Simulation summary

r2SCAN gives a near-interface Si vacancy in SiO2/Si0.75Ge0.25(110) with the Si0.75Ge0.25 strained to match Si (6.5 Å into Si0.75Ge0.25 from interface 2, local environment 2 Ge + 2 Si) (remark: one site in one model; shallow levels aren't counted) a lowest-energy charge state with the Fermi level at the Si0.75Ge0.25 valence band edge of 0.00 e and a most stable defect charge when the Fermi energy is at the bottom of the Si0.75Ge0.25 conduction band of -1 e.

r2SCAN gives Cu on Si's site near the interface of pseudomorphic Si0.75Ge0.25 on Si(001) (2.0 Å inside the Si0.75Ge0.25 layer from interface no. 1, 4-fold Si coordination) (remark: one site in one model; shallow levels aren't counted) a lowest-energy charge state with the Fermi level at the Si0.75Ge0.25 valence band edge of 0.00 e and a most stable defect charge when the Fermi energy is at the bottom of the Si0.75Ge0.25 conduction band of -2 e.

TASK gives the H interstitial near the interface between HfO2/SiO2 and Si0.75Ge0.25(001) strained to Si (0.1 Å into the Si0.75Ge0.25 from interface 1, the upper (001) face of Si0.75Ge0.25 against SiO2, bonded to 1 Ge + 1 Si at charge +1, bonded to 1 Si at charge -1) (remark: one site in one model; shallow levels aren't counted) a lowest-energy charge state with the Fermi level at the Si0.75Ge0.25 valence band edge of 1 e and a most stable defect charge when the Fermi energy is at the bottom of the Si0.75Ge0.25 conduction band of -1 e.